First-principles data

* NiAlW2O8 (P1): r2SCAN+U MFP above which phonons contribute half of κ_L at 300 K from the Boltzmann transport equation with r²SCAN+U 65.9 nm, Γ_4ph/Γ_total of heat-carrying phonons at 300 K (r2SCAN+U, BTE) 2.2 %
* Sr2Co(SO3)3 (P-1): r2SCAN+U MFP above which phonons contribute half of κ_L at 300 K from the Boltzmann transport equation with r²SCAN+U 15.0 nm, Γ_4ph/Γ_total of heat-carrying phonons at 300 K (r2SCAN+U, BTE) 17.4 %
* Mg30FeVO32 (P4/mmm): r2SCAN+U MFP above which phonons contribute half of κ_L at 300 K from the Boltzmann transport equation with r²SCAN+U 171.5 nm, Γ_4ph/Γ_total of heat-carrying phonons at 300 K (r2SCAN+U, BTE) 3.6 %
* CuCd2P2O8 (P-1, No. 2): r2SCAN+U MFP above which phonons contribute half of κ_L at 300 K from the Boltzmann transport equation with r²SCAN+U 33.1 nm, Γ_4ph/Γ_total of heat-carrying phonons at 300 K (r2SCAN+U, BTE) 15.0 %, fraction of bulk lattice thermal conductivity retained at a grain size of 50 nm (300 K, r2SCAN+U) 59.7 %
* FeMnY2O6 (P2_1/c, No. 14): r2SCAN+U MFP above which phonons contribute half of κ_L at 300 K from the Boltzmann transport equation with r²SCAN+U 28.6 nm, Γ_4ph/Γ_total of heat-carrying phonons at 300 K (r2SCAN+U, BTE) 6.2 %, fraction of bulk lattice thermal conductivity retained at a grain size of 50 nm (300 K, r2SCAN+U) 66.8 %
* Co2Na3SbO6 (C2/m, No. 12): r2SCAN+U MFP above which phonons contribute half of κ_L at 300 K from the Boltzmann transport equation with r²SCAN+U 29.5 nm, Γ_4ph/Γ_total of heat-carrying phonons at 300 K (r2SCAN+U, BTE) 6.6 %, enhancement of lattice thermal conductivity by isotopic purification at 300 K (r2SCAN+U) 0.12 %
* GeV2O6 (P-1, No. 2): r2SCAN+U MFP above which phonons contribute half of κ_L at 300 K from the Boltzmann transport equation with r²SCAN+U 34.8 nm, Γ_4ph/Γ_total of heat-carrying phonons at 300 K (r2SCAN+U, BTE) 4.0 %
* ZnNi2O4 (I41/a): r2SCAN+U MFP above which phonons contribute half of κ_L at 300 K from the Boltzmann transport equation with r²SCAN+U 111.5 nm, Γ_4ph/Γ_total of heat-carrying phonons at 300 K (r2SCAN+U, BTE) 2.6 %, enhancement of lattice thermal conductivity by isotopic purification at 300 K (r2SCAN+U) 2.7 %
* Ni2GeO4 (Fd-3m): r2SCAN+U MFP above which phonons contribute half of κ_L at 300 K from the Boltzmann transport equation with r²SCAN+U 174.7 nm, Γ_4ph/Γ_total of heat-carrying phonons at 300 K (r2SCAN+U, BTE) 3.0 %
* murdochite-type Ni6MnO8 (Fm-3m): r2SCAN+U MFP above which phonons contribute half of κ_L at 300 K from the Boltzmann transport equation with r²SCAN+U 121.8 nm, Γ_4ph/Γ_total of heat-carrying phonons at 300 K (r2SCAN+U, BTE) 4.6 %
* NiWO4 (P2/c): r2SCAN+U MFP above which phonons contribute half of κ_L at 300 K from the Boltzmann transport equation with r²SCAN+U 38.0 nm, Γ_4ph/Γ_total of heat-carrying phonons at 300 K (r2SCAN+U, BTE) 4.0 %
* V3Ca2O8 (C2/m, No. 12): r2SCAN+U MFP above which phonons contribute half of κ_L at 300 K from the Boltzmann transport equation with r²SCAN+U 31.5 nm, Γ_4ph/Γ_total of heat-carrying phonons at 300 K (r2SCAN+U, BTE) 4.9 %
* double perovskite WNiCa2O6: r2SCAN+U MFP above which phonons contribute half of κ_L at 300 K from the Boltzmann transport equation with r²SCAN+U 33.4 nm, Γ_4ph/Γ_total of heat-carrying phonons at 300 K (r2SCAN+U, BTE) 6.3 %, fraction of bulk lattice thermal conductivity retained at a grain size of 50 nm (300 K, r2SCAN+U) 62 %
* Ba2CaCuV2F14 (C2/c): r2SCAN+U MFP above which phonons contribute half of κ_L at 300 K from the Boltzmann transport equation with r²SCAN+U 12.9 nm, Γ_4ph/Γ_total of heat-carrying phonons at 300 K (r2SCAN+U, BTE) 10.9 %
* Fe3MnBi4O12 (P1, No. 1): r2SCAN+U MFP above which phonons contribute half of κ_L at 300 K from the Boltzmann transport equation with r²SCAN+U 47.5 nm, Γ_4ph/Γ_total of heat-carrying phonons at 300 K (r2SCAN+U, BTE) 14.2 %
* V4NiCuO12 (C2, No. 5): r2SCAN+U MFP above which phonons contribute half of κ_L at 300 K from the Boltzmann transport equation with r²SCAN+U 7.3 nm, Γ_4ph/Γ_total of heat-carrying phonons at 300 K (r2SCAN+U, BTE) 23.3 %
* VTa4CaO12 (P1, No. 1): r2SCAN+U MFP above which phonons contribute half of κ_L at 300 K from the Boltzmann transport equation with r²SCAN+U 20.4 nm, Γ_4ph/Γ_total of heat-carrying phonons at 300 K (r2SCAN+U, BTE) 11.5 %
* MnI2O6 (P2_1, No. 4): r2SCAN+U MFP above which phonons contribute half of κ_L at 300 K from the Boltzmann transport equation with r²SCAN+U 20.3 nm, Γ_4ph/Γ_total of heat-carrying phonons at 300 K (r2SCAN+U, BTE) 7.8 %
* σ-Ni2P2O7 (P21/c): r2SCAN+U MFP above which phonons contribute half of κ_L at 300 K from the Boltzmann transport equation with r²SCAN+U 19.9 nm, Γ_4ph/Γ_total of heat-carrying phonons at 300 K (r2SCAN+U, BTE) 19.0 %
* V3Cd2BaKO11 (P2_1/c, No. 14): r2SCAN+U MFP above which phonons contribute half of κ_L at 300 K from the Boltzmann transport equation with r²SCAN+U 6.6 nm, Γ_4ph/Γ_total of heat-carrying phonons at 300 K (r2SCAN+U, BTE) 22.1 %
* 9R-MnBaO3: r2SCAN+U MFP above which phonons contribute half of κ_L at 300 K from the Boltzmann transport equation with r²SCAN+U 37.2 nm, Γ_4ph/Γ_total of heat-carrying phonons at 300 K (r2SCAN+U, BTE) 5.7 %
* Mg2FeO4 (Cmmm): r2SCAN+U MFP above which phonons contribute half of κ_L at 300 K from the Boltzmann transport equation with r²SCAN+U 27.9 nm, Γ_4ph/Γ_total of heat-carrying phonons at 300 K (r2SCAN+U, BTE) 4.1 %
* ScMnBi2O6 (C2/c, No. 15): r2SCAN+U MFP above which phonons contribute half of κ_L at 300 K from the Boltzmann transport equation with r²SCAN+U 13.2 nm, Γ_4ph/Γ_total of heat-carrying phonons at 300 K (r2SCAN+U, BTE) 15.8 %
* Zr2MoO6 (P-1): r2SCAN+U MFP above which phonons contribute half of κ_L at 300 K from the Boltzmann transport equation with r²SCAN+U 52.1 nm, Γ_4ph/Γ_total of heat-carrying phonons at 300 K (r2SCAN+U, BTE) 2.0 %